r2SCAN ΔSCF on HSE06 geometries gives a Hf atom (bonded to 6 O at 1.97 to 2.19 Å; 2.4 Å from the defect's centre; 1.2 Å into the monoclinic HfO2 from the interface) at an O vacancy (charge +2; 0.8 Å into the monoclinic HfO2 from the interface) in a stack of monoclinic HfO2(001) on amorphous SiO2 (remark: atoms' shifts narrowly missed their lab check; one small model of the interface; the frozen core made Hf's shifts 21% too large in test molecules) a core-level Hf 4f binding-energy shift (relative to the mean line inside the monoclinic HfO2 without the defect) of 0.77 eV.
r2SCAN ΔSCF on HSE06 geometries gives a Hf atom (bonded to 6 O at 1.94 to 2.70 Å; 2.3 Å from the defect's centre; 1.4 Å into the amorphous HfO2 from the SiO2/HfO2 interface nearest the channel's upper face) at an O vacancy (charge +2; 0.6 Å into the amorphous SiO2 from the SiO2/HfO2 interface nearest the channel's upper face) in a stack of HfO2/SiO2/Si(110) (remark: atoms' shifts narrowly missed their lab check; one small model of the interface; includes a wider rearrangement of the stack; a final state kept from drawing electrons into an empty level; the frozen core made Hf's shifts 21% too large in test molecules) a core-level Hf 4f binding-energy shift (relative to the mean line inside the amorphous HfO2 without the defect) of 1.02 eV.
r2SCAN ΔSCF gives Sr on Hf's site next to a vacancy of O in HfZrO4 in Pc (polar orthorhombic phase, Hf and Zr in alternate (001) planes, charge -2, on the O site with 2 Hf at 2.04 to 2.13 Å and 1 Zr at 2.17 Å, atom: Hf with 6 O at 2.03 to 2.24 Å, 2.2 Å from the defect) (remark: such values missed their lab check, which had only other elements; the frozen core may make Hf's shifts 10 to 20% too large) a core-level Hf 4f binding-energy shift (relative to the perfect crystal) of -0.98 eV, an initial-state part of the Hf 4f shift (relative to the perfect crystal) of -0.47 eV and a final-state (screening) part of the Hf 4f shift (relative to the perfect crystal) of -0.51 eV.
r2SCAN ΔSCF gives a defect pair of an oxygen vacancy and sulfur on the oxygen site in monoclinic HfO2 in P21/c, no. 14 (charge -2, on the O site with 3 Hf at 2.04 to 2.14 Å, atom: Hf with 5 O at 2.08 to 2.24 Å and 1 S at 2.41 Å, 2.1 Å from the defect) (remark: such values missed their lab check, which had only other elements; the frozen core may make Hf's shifts 10 to 20% too large; less sure, as charge may have moved towards the hole) a core-level Hf 4f binding-energy shift (relative to the perfect crystal) of -2.05 eV and a final-state (screening) part of the Hf 4f shift (relative to the perfect crystal) of -1.16 eV.
r2SCAN ΔSCF on HSE06 geometries predicts that a Hf atom (bonded to 6 O at 1.98 to 2.17 Å; 4.1 Å from the defect's centre; 3.3 Å into the amorphous Hf0.5Zr0.5O2 from the interface) at interstitial H (charge +2; spin moment 1 μB; 5.0 Å into the amorphous Hf0.5Zr0.5O2 from the interface) in a stack of amorphous Hf0.5Zr0.5O2 on an amorphous SiO2 substrate (remark: atoms' shifts narrowly missed their lab check; one small model of the interface; the mean of any spin-split line; the frozen core made Hf's shifts 21% too large in test molecules) has a core-level Hf 4f binding-energy shift (relative to the same atom without the defect) of 0.23 eV.
LAK ΔSCF on r2SCAN geometries predicts that a Hf atom (bonded to 6 O at 1.98 to 2.69 Å and 1 F at 2.13 Å; bonded to the added F; 3.0 Å into the monoclinic HfO2(010) from the electrode's outer plane) at interstitial F (1.9 Å into the monoclinic HfO2(010) from the electrode's outer plane) in a stack of m-HfO2(010) between Pt(111) electrodes (remark: atoms' shifts narrowly missed their lab check; one small model of the interface; the frozen core made Hf's shifts 21% too large in test molecules) has a core-level Hf 4f binding-energy shift (relative to the same atom without the defect) of 0.14 eV.
PBEsol ΔSCF on HSE06+D3(BJ) geometries predicts that a Hf atom (bonded to 7 O at 2.03 to 2.26 Å; 2.7 Å from the defect's centre; 4.8 Å into the amorphous HfO2 from the interface) at interstitial H (charge +1; 5.8 Å into the amorphous HfO2 from the interface) in a stack of a-HfO2 on monolayer WS2 (remark: atoms' shifts narrowly missed their lab check; one small model of the interface; the frozen core made Hf's shifts 21% too large in test molecules) has a core-level Hf 4f binding-energy shift (relative to the same atom without the defect) of 0.35 eV, an initial-state part of the Hf 4f shift (relative to the same atom without the defect) of 0.34 eV and a final-state (screening) part of the Hf 4f shift (relative to the same atom without the defect) of 0.01 eV.
PBEsol ΔSCF on HSE06 geometries predicts that a Hf atom (bonded to 5 O at 1.99 to 2.18 Å and 1 Zn at 3.06 Å; 2.0 Å from the defect's centre; at the interface) at an O vacancy (charge 0; 0.1 Å into the amorphous HfO2 from the interface) in a stack of amorphous HfO2 on an amorphous In3GaZn2O8 substrate (remark: atoms' shifts narrowly missed their lab check; one small model of the interface; the frozen core made Hf's shifts 21% too large in test molecules) has a core-level Hf 4f binding-energy shift (relative to the mean line inside the amorphous HfO2 without the defect) of -0.24 eV, an initial-state part of the Hf 4f shift (relative to the mean line inside the amorphous HfO2 without the defect) of 0.15 eV and a final-state (screening) part of the Hf 4f shift (relative to the mean line inside the amorphous HfO2 without the defect) of -0.39 eV.